4H-SiC (space group P63mc), interstitial N, 4H polytype, charge -1 / HSE06 (partly with r2SCAN force constants) + T-matrix (remark: not checked against measurements; the defect's scattering is probably a little low; a charged defect's resonance can depend on the cell's size; from a small supercell, whose images affect the defect strongly) / frequency of the lowest phonon-scattering resonance, sharp or broad, determined from scattering phase shifts: 4.1 THz
diamond (carbon), substitutional calcium, in the q = -2 charge state / PBEsol (partly with r2SCAN force constants) + T-matrix (remark: not checked against measurements; from a small supercell, whose images affect the defect strongly) / frequency of the lowest phonon-scattering resonance, sharp or broad, determined from scattering phase shifts: 3.9 THz
β-gallium oxide (space group C2/m, No. 12), sodium substitutional on gallium, charge state -2, on the octahedral gallium site / r2SCAN + T-matrix (remark: not checked against measurements; the defect's scattering is probably a little low; a charged defect's resonance can depend on the cell's size) / frequency of the lowest phonon-scattering resonance, sharp or broad, determined from scattering phase shifts: 5.3 THz
ZnInGaO$_4$ (indium gallium zinc oxide) (space group R3m, No. 160), vanadium substitutional on zinc, ordered structure, +3 charge state / PBEsol (partly with r2SCAN force constants) + T-matrix (remark: not checked against measurements; the defect's scattering is probably a little low; a charged defect's resonance can depend on the cell's size; the real, disordered material conducts heat much less well) / frequency of the lowest phonon-scattering resonance, sharp or broad, determined from scattering phase shifts: 2.1 THz
BN (boron nitride) (space group F$\bar{4}$3m, No. 216), interstitial molybdenum atom, uncharged / HSE06 (partly with r2SCAN force constants) + T-matrix (remark: not checked against measurements; from a small supercell, whose images affect the defect strongly) / frequency of the lowest phonon-scattering resonance, sharp or broad, determined from scattering phase shifts: 5.1 THz
cubic indium oxide, yttrium substitutional on indium, In position of site symmetry C2, defect charge +2 / r2SCAN + T-matrix (remark: not checked against measurements; the defect's scattering is probably a little low; a charged defect's resonance can depend on the cell's size) / frequency of the lowest phonon-scattering resonance, sharp or broad, determined from scattering phase shifts: 4.5 THz
monoclinic hafnium oxide, sulfur substitutional on oxygen, O3c site, q = 0, off-site S / r2SCAN + T-matrix (remark: not checked against measurements; the host's anharmonic force constants fit less well than usual) / frequency of the lowest phonon-scattering resonance, sharp or broad, determined from scattering phase shifts: 5.6 THz
diamond-cubic germanium (space group Fd$\bar{3}$m, No. 227), substitutional gold, in the q = -1 charge state / r2SCAN + T-matrix (remark: not checked against measurements; rough, as its electronic state depends on the k-points; sensitive to a small gap between the defect's levels) / frequency of the lowest phonon-scattering resonance, sharp or broad, determined from scattering phase shifts: 1.3 THz
rock-salt magnesium oxide, phosphorus substitutional on oxygen, zero net charge, N↑ − N↓ = 1 / r2SCAN + T-matrix (remark: not checked against measurements; leaves out scattering by the defect's spin or reorientation; the change in the bonds probably reaches beyond the atoms calculated) / frequency of the lowest phonon-scattering resonance, sharp or broad, determined from scattering phase shifts: 5.9 THz
cubic boron arsenide (space group F$\bar{4}$3m, No. 216), interstitial copper atom, in the q = +1 charge state / PBEsol (partly with r2SCAN force constants) + T-matrix (remark: not checked against measurements) / frequency of the lowest phonon-scattering resonance, sharp or broad, determined from scattering phase shifts: 3.2 THz
w-aluminum nitride, interstitial gold atom, in the q = +1 charge state / HSE06 (partly with r2SCAN force constants) + T-matrix (remark: not checked against measurements; the defect's scattering is probably a little low; a charged defect's resonance can depend on the cell's size; rough, as an atom is too loosely held to be harmonic) / frequency of the lowest phonon-scattering resonance, sharp or broad, determined from scattering phase shifts: 0.76 THz